When ZrNbGe (I4/mmm, tetragonal) is calculated with r2SCAN, the ω_log (r2SCAN) is 19.0 meV, the London magnetic penetration depth of the defect-free crystal from r2SCAN is 51 nm, the r2SCAN superconducting coherence length in the clean limit is 5224 nm and the r2SCAN product λ⟨ω²⟩ of EPC constant and mean square phonon frequency is 173 meV².
We ran r2SCAN on Ag2GeO3 (P-1, triclinic) and found that its net magnetization is 0.00 μ_B/atom.
When norbergite-type Al3BO6(120) surface is calculated with r2SCAN, the specific surface energy is 1.93 J/m^2.
We ran r²SCAN0 on CsPr2LuI2O12 (R-3, rhombohedral) (remark: without LO-TO splitting) and found that its highest optical phonon frequency at Γ is 802 1/cm.
We ran r²SCAN+U on NaMn2FeO6(001) surface (C2/m, monoclinic) (remark: may be polar) and found that its specific surface energy is 0.90 J/m^2.
We ran r²SCAN+rVV10 on CdAl2GeN4 (Pmn21) (temperature: 300) and found that its lattice thermal conductivity along the c axis at 300 K (BTE, r2SCAN) is 57.85 W/(m K).
We ran r2SCAN on Li5Ge3Sb (Amm2, orthorhombic) and found that its theoretical density is 3.95 g cm⁻³, its energy above the lowest-energy combination of other phases is 254 meV atom⁻¹, its cohesive energy is 2.66 eV per atom and its N(EF) is 0.28 per eV per atom.
When TbScSe2 (R-3m) is calculated with r2SCAN, the cell volume per atom is 22.2 A^3/atom.
We ran r²SCAN+rVV10 on InSiPS (R3m, rhombohedral) and found that its net magnetization is 0.00 μ_B/atom.
We ran r²SCAN+rVV10 on SrCuPF (P4/mmm, tetragonal) and found that its minimum plasma energy over polarizations is 0.05 eV, its principal plasma energy ratio ħω_p,mid/ħω_p,max is 1, its fraction of incident solar radiation absorbed by a flat surface is 65 %, its visible light transmission (VLT) at 10 nm film thickness is 72 %, its LSPR quality factor −ε′/ε″ (λ = 1064 nm) is 0.00 and its reflectance at 1064 nm is 28 %.
When TbPdAs2 (P4/nmm, tetragonal) is calculated with r2SCAN (remark: 4f moments left out), the net magnetization is 0.00 μ_B/atom.
When Al10Si2O19 (Pm, monoclinic) is calculated with r²SCAN, Reuss's bound at 300 K, the r2SCAN Reuss-averaged bulk modulus at 300 K is 111.4 GPa. In experiments on Al5SiO9.5 (alloy, mullite, Pbam), the bulk modulus is 169.4 GPa (single crystal, 298 K, derived from single-crystal elastic constants, Brillouin spectroscopy).